We ran DFT (PBE) on CrPt2B3 [Amm2] (on the lattice of CrNi2B3) and found that its density of states within about 0.4 eV of the Fermi level is 0.445 states/eV per atom.
When gray antimony (Sb) is calculated with DFT (PBEsol) (remark: doubtful), the density of states within about 0.4 eV of the Fermi level is 0.181 states/eV per atom.
When monoclinic W2V2S7Se [Pm] (on the lattice of W2Mo2S7Se) is calculated with r²SCAN+rVV10, the density of states within about 0.4 eV of the Fermi level is 0.421 states/eV per atom.
When fcc Ir [Fm-3m] is calculated with DFT-LDA, the density of states within about 0.4 eV of the Fermi level is 0.994 states/eV per atom.
We ran rVV10 on trigonal Ta2Re2SeTe7 [P3m1] and found that its density of states within about 0.4 eV of the Fermi level is 0.742 states/eV per atom.
When rutile VO2 [P42/mnm] (no spin) is calculated with PW91, the density of states within about 0.4 eV of the Fermi level is 0.820 states/eV per atom and the energy relative to the ferromagnetic start is 91.87 meV per V atom.
When cubic Ba4Bi3 [I-43d] (-0.75% biaxial strain in the (111) plane) is calculated with PW91 (remark: doubtful), the density of states within about 0.4 eV of the Fermi level is 0.606 states/eV per atom.
We ran DFT (PBE) on hexagonal Sr2Hg2CTe [P-6] (at 1 GPa) and found that its density of states within about 0.4 eV of the Fermi level is 0.290 states/eV per atom.
When trigonal HfMoN2 [P3m1] (-2.4% biaxial strain in the (0001) plane) is calculated with DFT-LDA, the density of states within about 0.4 eV of the Fermi level is 0.328 states/eV per atom.
We ran DFT (PBEsol) on W3Mo5N8 [P-3m1] (-2% uniaxial strain along [1-100]) and found that its density of states within about 0.4 eV of the Fermi level is 0.373 states/eV per atom, its energy relative to the unstrained cell is 7.479 meV/atom and its uniaxial stress, positive in tension is -11.74 GPa.
When HfTa2C3 [C2/m] is calculated with r2SCAN meta-GGA, the density of states within about 0.4 eV of the Fermi level is 0.279 states/eV per atom.
When monoclinic ZrTi2N3 [C2/c] is calculated with DFT-LDA, the density of states within about 0.4 eV of the Fermi level is 0.436 states/eV per atom.
When monoclinic Ti7NbN8 [C2/m] (+2% uniaxial strain along [100]) is calculated with DFT (PBE), the density of states within about 0.4 eV of the Fermi level is 0.420 states/eV per atom.
When orthorhombic NbW3S8 [Imm2] (-3% biaxial strain in the (010) plane) is calculated with r2SCAN meta-GGA, the density of states within about 0.4 eV of the Fermi level is 0.262 states/eV per atom.
When orthorhombic Co2NiSi6 [Fmmm] is calculated with DFT (PBE), the density of states within about 0.4 eV of the Fermi level is 0.278 states/eV per atom.
When hexagonal NbMo2N3 [P-6m2] (-1% biaxial strain in the (10-10) plane) is calculated with r2SCAN meta-GGA, the density of states within about 0.4 eV of the Fermi level is 0.415 states/eV per atom, the energy relative to the unstrained cell is 4.429 meV/atom and the mean in-plane stress, positive in tension is -6.927 GPa.
We ran GFN1-xTB (tight binding) on thiospinel CuTi2S4 [Fd-3m] (-2% biaxial strain in the (001) plane) and found that its density of states within about 0.4 eV of the Fermi level is 1.001 states/eV per atom, its energy relative to the unstrained cell is 4.448 meV/atom and its mean in-plane stress, positive in tension is -2.126 GPa.
We ran optB88-vdW on orthorhombic WMoP2I2 [Pmc21] (-4.5% biaxial strain in the (010) plane, other dimensions held) and found that its density of states within about 0.4 eV of the Fermi level is 0.559 states/eV per atom.
When NbSi5C6 [P3m1] is calculated with GFN1-xTB (tight binding), the density of states within about 0.4 eV of the Fermi level is 0.297 states/eV per atom, the shear modulus (Hill average) is 99.67 GPa, the Young's modulus (Hill average) is 252.8 GPa, the elastic constant C11 is 346.4 GPa, the elastic constant C12 is 120.3 GPa and the elastic constant C13 is 83.77 GPa.
We ran r2SCAN meta-GGA on monoclinic Hf2ZrC3 [P2/m] and found that its density of states within about 0.4 eV of the Fermi level is 0.124 states/eV per atom.
When hexagonal Hf4AlN3 [P63/mmc] is calculated with DFT (PBE), the density of states within about 0.4 eV of the Fermi level is 0.225 states/eV per atom.
When trigonal TaNbSSe3 [P3m1] is calculated with r2SCAN meta-GGA (remark: doubtful), the density of states within about 0.4 eV of the Fermi level is 0.655 states/eV per atom.
We ran rVV10 on trigonal TaMoS4 [P-3m1] and found that its density of states within about 0.4 eV of the Fermi level is 0.319 states/eV per atom.
When trigonal ReSSe [P3m1] is calculated with DFT-LDA, the density of states within about 0.4 eV of the Fermi level is 0.680 states/eV per atom.
We ran DFT-LDA on trigonal HfSiCSn [P3m1] (on the lattice of GeSiCSn) and found that its density of states within about 0.4 eV of the Fermi level is 0.450 states/eV per atom.
When orthorhombic MnFeNi2 [Cmmm] (+2.4% biaxial strain in the (100) plane, other dimensions held) is calculated with DFT (PBEsol), the density of states within about 0.4 eV of the Fermi level is 1.045 states/eV per atom, the largest spin moment on one atom is 2.968 μB, the energy relative to the unstrained cell is 17.45 meV/atom and the mean in-plane stress, positive in tension is 10.20 GPa.
When ω-Ti is calculated with DFT (PBEsol), the density of states within about 0.4 eV of the Fermi level is 1.121 states/eV per atom.
We ran PBE+D3(BJ) on trigonal NbWZr2Se8 [P3m1] (at 6 GPa) and found that its density of states within about 0.4 eV of the Fermi level is 0.409 states/eV per atom.
We ran optB86b-vdW on orthorhombic FeGeSi [Cmmm] (-3% biaxial strain in the (001) plane) and found that its density of states within about 0.4 eV of the Fermi level is 0.484 states/eV per atom, its spin polarisation near the Fermi level is -28.08 % and its largest spin moment on one atom is 1.034 μB.
When orthorhombic Ta3WSi8 [Immm] is calculated with DFT-LDA, the density of states within about 0.4 eV of the Fermi level is 0.256 states/eV per atom.
We ran DFT (PBEsol) on rhombohedral RuCo2NiSi8 [R3m] and found that its density of states within about 0.4 eV of the Fermi level is 0.323 states/eV per atom.
We ran DFT (PBEsol) on tetragonal Be12V [I4/mmm] and found that its density of states within about 0.4 eV of the Fermi level is 0.231 states/eV per atom, its spin polarisation near the Fermi level is -0.94 % and its largest spin moment on one atom is 0.311 μB.